Computed values

1. Ru2NiGe2Si (P3m1), at 12 GPa: optB88-vdW density of states within about 0.2 eV of the Fermi level 0.937 states/eV per atom
2. Nb2AsP (Imm2, orthorhombic), under +1.8% shear between [100] and [010]: PBE (remark: doubtful) density of states within about 0.2 eV of the Fermi level 0.184 states/eV per atom
3. scandium aluminate (R3c, rhombohedral): SevenNet-0+D3(BJ) (machine-learned potential) formation energy -3.37 eV/atom
4. indium lithium oxide InLi7O4 (C2/m, monoclinic): PBE calculated smallest direct gap 1.307 eV